orthorhombic GaIr5Nb4 in Pmmm by r²SCAN => interband contribution to ε_2 at 0.5 eV 81, interband contribution to ε_2 at 0.75 eV 55, interband contribution to ε_2 at 1 eV 33, interband contribution to ε_2 at 1.25 eV 20, interband contribution to ε_2 at 1.5 eV 15, interband contribution to ε_2 at 2 eV 27
orthorhombic OsUTlO6 in Imma by HSE06 => calculated E_gap 1.72 eV
rhombohedral ZnRh2Sr in R-3m by r²SCAN => (ρλ)_max (worst transport axis) 178 ×10⁻¹⁶ Ω m²
tetragonal sodium tetrathioarsenate in P-42_1c by r²SCAN shifted to the HSE06 gap => calculated absorption onset relative to the band gap 0.91 eV, lowest photon energy with direct absorption coefficient α_dir ≥ 10 μm⁻¹ 4.09 eV, α_direct at λ = 589 nm 0.00 per μm, ideal solar cell efficiency for a 0.5 μm thick absorber with direct absorption only 1.2 %
monoclinic TiSc5As6 in C2/m by r²SCAN => unscreened plasma energy of the conduction electrons 3.19 eV, smallest principal value of unscreened ħω_p 3.06 eV, lowest plasmon frequency 17.66 eV, absorptance averaged over the solar spectrum in the opaque limit 57 %, visible light transmittance of a 10 nm film 29 %, hyperbolic window width 0.00 eV
monoclinic AgBSe2 in C2/c by r²SCAN => elastic constant C11 83.8 GPa, elastic constant C12 26.9 GPa, elastic constant C13 60.4 GPa, elastic constant C22 51.9 GPa, elastic constant C23 25.7 GPa, elastic constant C33 98.0 GPa
AuCu3-type In3Y in Pm-3m by r²SCAN => intensity reflection coefficient at 450 nm 70 %, intensity reflection coefficient at 550 nm 74 %, intensity reflection coefficient at 633 nm 72 %, intensity reflection coefficient at 650 nm 71 %
trigonal SnInPt4La2 in P-3m1 by r²SCAN => elastic constant C11 175 GPa, elastic constant C12 112 GPa, elastic constant C13 75.8 GPa, elastic constant C33 126 GPa, elastic constant C44 39.5 GPa, elastic constant C14 1.2 GPa
La2Au3InGa4 in P-4m2 by r²SCAN => interband contribution to ε_2 at 0.5 eV 66, interband contribution to ε_2 at 0.75 eV 27, interband contribution to ε_2 at 1 eV 24, interband contribution to ε_2 at 1.25 eV 19, interband contribution to ε_2 at 1.5 eV 19, interband contribution to ε_2 at 2 eV 21
Ba6PdAu2 in Pnnm by r²SCAN => N(E_F) with SOC 0.63 per eV per atom
triclinic C13H12Cl2O6Zn in P-1 by r²SCAN+rVV10 => n(O 2p) per atom summed over filled states 4.5, mean energy of the filled oxygen 2p states measured from the valence band edge -4.66 eV, n(Cl 3p) per atom summed over filled states 5.1, mean energy of the filled chlorine 3p states measured from the valence band edge -3.66 eV
monoclinic ordered La2Sn0.5Si0.5Te in P2/m by r²SCAN+rVV10 => n(La 5d) per atom summed over filled states 2.0, occupied La 5d band centre relative to E_F -1.92 eV, n(La 4f) per atom summed over filled states 0.1, occupied La 4f band centre relative to E_F -1.26 eV, n(Sn 5s) per atom summed over filled states 1.3, occupied Sn 5s band centre relative to E_F -6.35 eV
ZrTiGe in P4/nmm by r²SCAN => volume scaling exponent of the magnetic moment 1.13, inverse volume compressibility 133 GPa
Pb2InPuBr8 in P2/m by HSE06 => calculated E_gap 2.14 eV
cubic Ga16Rh7Sc6 in Fm-3m by r²SCAN => real part ε_1 of the complex permittivity for 633 nm light 1.6, imaginary permittivity ε″ at 633 nm 18
SrPdCu2 in Pmmn by r²SCAN => interband contribution to ε_2 at 0.5 eV 61, interband contribution to ε_2 at 0.75 eV 32, interband contribution to ε_2 at 1 eV 25, interband contribution to ε_2 at 1.25 eV 16, interband contribution to ε_2 at 1.5 eV 11, interband contribution to ε_2 at 2 eV 11